With r²SCAN, we obtain for Zr2InAl (P4/mmm) a density of states within about 0.2 eV of the Fermi level of 0.629 states/eV per atom and a mean Fermi velocity of 4.264 10⁵ m/s.
Calculations on MoV2C2 (R-3m) with optB88-vdW yield a density of states within about 0.2 eV of the Fermi level of 0.764 states/eV per atom.
Calculations on YGe2 (I4/mmm) with r²SCAN yield a density of states within about 0.2 eV of the Fermi level of 0.325 states/eV per atom and a mean Fermi velocity of 8.459 10⁵ m/s.
With DFT-LDA, we obtain for Y2SnSe (R-3m) a density of states within about 0.2 eV of the Fermi level of 0.397 states/eV per atom and a mean Fermi velocity of 4.093 10⁵ m/s.
Calculations on Zr2NbCN (C2) with r²SCAN-L yield a density of states within about 0.2 eV of the Fermi level of 0.373 states/eV per atom.
Calculations on CuSnPTe (R3m) (on the lattice of CuSnAsTe) with HSE12s yield a density of states within about 0.2 eV of the Fermi level of 0.134 states/eV per atom.
Calculations on LaCu2Al (P63/mmc) with r²SCAN+D3(BJ)-ATM yield a density of states within about 0.2 eV of the Fermi level of 0.770 states/eV per atom.
Calculations on TaRh2Zn (P4/mmm) with vdW-DF2 yield a density of states within about 0.2 eV of the Fermi level of 0.867 states/eV per atom, a mean Fermi velocity of 4.047 10⁵ m/s, a shear modulus (Hill average) of 37.93 GPa, a Young's modulus (Hill average) of 104.5 GPa, an elastic constant C11 of 176.9 GPa and an elastic constant C12 of 122.0 GPa.
With HSE03, we obtain for Ni5SiAs (P4/mmm) (+1% uniaxial strain along [001]) a density of states within about 0.2 eV of the Fermi level of 0.421 states/eV per atom, an energy relative to the unstrained cell of 0.347 meV/atom and a uniaxial stress, positive in tension of 1.166 GPa.
With HSEsol+SOC, we obtain for Hf2TaW2N5 (P3m1) a density of states within about 0.2 eV of the Fermi level of 0.243 states/eV per atom.
With r²SCAN, we obtain for CaLa2Ga3 (P4/mmm) a density of states within about 0.2 eV of the Fermi level of 0.682 states/eV per atom.
With revTPSS, we obtain for HfMgAl2 (P4/mmm) (on the lattice of HfZnAl2) a density of states within about 0.2 eV of the Fermi level of 0.262 states/eV per atom and a mean Fermi velocity of 7.691 10⁵ m/s.
Calculations on Si4C3Ge (P-43m) (at 4 GPa) with r²SCAN yield a density of states within about 0.2 eV of the Fermi level of 0.120 states/eV per atom.
Calculations on TiNi (Pmma) (on the lattice of TiPd) with r²SCAN+SOC yield a density of states within about 0.2 eV of the Fermi level of 1.149 states/eV per atom.
With AM05, we obtain for Y2PdGa (P4/mmm) a density of states within about 0.2 eV of the Fermi level of 0.571 states/eV per atom and a mean Fermi velocity of 4.139 10⁵ m/s.
Calculations on AlZr3 (P-6m2) (on the lattice of MgZr3) with r²SCAN yield a density of states within about 0.2 eV of the Fermi level of 1.111 states/eV per atom, a mean Fermi velocity of 2.776 10⁵ m/s, a Drude plasma energy (mean over directions) of 3.619 eV, a Drude plasma energy (in the basal plane) of 3.753 eV, a Drude plasma energy (along c) of 3.335 eV and a resistivity times mean free path, ρλ (mean over directions) of 13.70 10⁻¹⁶ Ω m².
With rVV10, we obtain for TiSTe (P-6m2) (at 1.5 GPa) a density of states within about 0.2 eV of the Fermi level of 0.819 states/eV per atom, a spin polarisation near the Fermi level of 23.44 % and a largest spin moment on one atom of 0.161 μB.
Calculations on La2P (I41/amd) with HSE yield a density of states within about 0.2 eV of the Fermi level of 0.952 states/eV per atom, a shear modulus (Hill average) of 27.63 GPa, a Young's modulus (Hill average) of 68.46 GPa, an elastic constant C11 of 132.8 GPa, an elastic constant C12 of 11.72 GPa and an elastic constant C13 of 15.62 GPa.
Calculations on MoN (P63/mmc) (+1.5% uniaxial strain along [0001]) with HSE12 yield a density of states within about 0.2 eV of the Fermi level of 0.249 states/eV per atom, an energy relative to the unstrained cell of 4.630 meV/atom and a uniaxial stress, positive in tension of 10.27 GPa.
With HSEsol, we obtain for Y2ZnAl (Fm-3m) a density of states within about 0.2 eV of the Fermi level of 0.421 states/eV per atom and a mean Fermi velocity of 5.167 10⁵ m/s.
With GGA-PBEsol, we obtain for TiMoP2 (P-3m1) a density of states within about 0.2 eV of the Fermi level of 0.454 states/eV per atom, a mean Fermi velocity of 3.183 10⁵ m/s, a Drude plasma energy (mean over directions) of 3.339 eV, a Drude plasma energy (in the basal plane) of 3.486 eV, a Drude plasma energy (along c) of 3.022 eV and a resistivity times mean free path, ρλ (mean over directions) of 17.39 10⁻¹⁶ Ω m².
With DFT-LDA, we obtain for Nb5Ni (Cmmm) (at 15 GPa) a density of states within about 0.2 eV of the Fermi level of 0.926 states/eV per atom.
With GGA-PBEsol, we obtain for Ti2ZrVGe2 (P-4m2) (-1.5% biaxial strain in the (001) plane) a density of states within about 0.2 eV of the Fermi level of 0.825 states/eV per atom, an energy relative to the unstrained cell of 6.191 meV/atom and a mean in-plane stress, positive in tension of -4.270 GPa.
With GGA-PBEsol, we obtain for Pt2CuGa (P4/mmm) a density of states within about 0.2 eV of the Fermi level of 0.196 states/eV per atom, a mean Fermi velocity of 5.636 10⁵ m/s, a Drude plasma energy (mean over directions) of 3.941 eV, a Drude plasma energy (in the basal plane) of 3.563 eV, a Drude plasma energy (along c) of 4.604 eV and a resistivity times mean free path, ρλ (mean over directions) of 21.51 10⁻¹⁶ Ω m².